DFT results

Crystal & Space group & Functional & Result \\
\hline
monoclinic Li3TaS4 & P2/c & HSE06 & calculated E_gap 2.35 eV \\
cubic Cs2NaInH6 & Fm-3m & r2SCANh & ΔHf -0.22 eV per atom \\
monoclinic K2NaRuO4 & P2/c & r2SCAN & ρ_calc 4.01 g/cm3; cohesion energy 4.07 eV per atom \\
C2NCl5 & P21/m & r2SCAN+D4 & ΔHf -0.14 eV per atom \\